Calculated properties

Crystal; Symmetry; System; Method; Remark; Result
TaCu5(110) surface; P4/mmm; 3.8 Å thick film; PBEsol; -; surface energy 2.0 J m-2
SrPd2Sb(010) surface; Pnma; 10.6 Å thick film; r²SCAN; -; "nearest-neighbor distance averaged over all atoms 2.730 Å; film thickness t from the outermost nuclear positions 9.704 Å; shortest interatomic contact 2.546 Å"
PdTi2Ge2(100) surface; P4/mbm; 9.6 Å thick film; optB88-vdW; -; work function Φ 3.6 eV
TaMo3S6Se2; P-6m2; As(S) center (site 3 of 3), 1 of 18 replaced; r2SCAN+D3(BJ); -; mean density of states in a window of roughly ±0.4 eV centred on EF 0.292 states/eV per atom
MgSc4Ag(101) surface; P4/mmm; 12.6 Å thick film; r²SCAN; -; mean density of states in a window of roughly ±0.2 eV centred on EF 1.583 states/eV per atom
ZrPd14Bi; P4/mmm; -; r²SCAN; -; "lattice parameter a 5.667 Å; c 7.850 Å"
CaPd4Ga2Al; R-3m; (10-10) surface, 5.0 Å film; r2SCAN+D3(BJ); -; work function Φ 3.9 eV
Pb3P2Se6; P-3; -; PBEsol; -; bulk modulus 37 GPa
V2MoB4; Immm; Ga(B) center (9-fold site), 1 of 20 replaced; r²SCAN; -; mean density of states in a window of roughly ±0.4 eV centred on EF 0.404 states/eV per atom
VNi2Ge; -; thin (010)-oriented layer, ca. 8 Å thick, in the ordered crystal's own setting, outermost Ni sites occupied by Co; HSE06; -; work function Φ 4.6 eV
CaLaPd2As2; P-3m1; -; r²SCAN; -; "lattice parameter a 4.311 Å; c 8.159 Å; density 6.848 g cm⁻³; nearest-neighbor distance averaged over all atoms 2.725 Å; shortest interatomic contact 2.491 Å"
B2NP(110) surface; Pmc21; 10.0 Å thick film; HSE12; doubtful: it includes the strain energy of another functional's geometry; surface energy 0.5 J m-2
LaPdCd; P-62m; -; r2SCAN+D3(BJ)-ATM+SOC; -; cell volume per atom 24 Å^3/atom
Ga3AlN3P; Pm; Si(Ga) center (site 1 of 3), 1 of 12 replaced; MS-B86bl; doubtful: it includes the strain energy of another functional's geometry; energy of substitution 0.3 eV
PtZn3; Pmmn; Au(Pt) center, 1 of 8 replaced; PET-OMat-S (machine-learned potential); -; energy of substitution 0.9 eV
Hf4Fe; -; thin (100)-oriented layer, approx. thickness 12 Å, Zr instead of the outermost Hf; r²SCAN; -; work function Φ 3.5 eV